r2SCAN run on N occupying the oxygen site in underdense a-InGaZnO4 (ρ = 5.24 g cm⁻³), q = 0, d(N–Ga) = 1.89, 1.91 Å, d(N–Zn) = 1.96 Å (remark: a learned potential made the glass) finished: Bader charge of that N = -1.19 e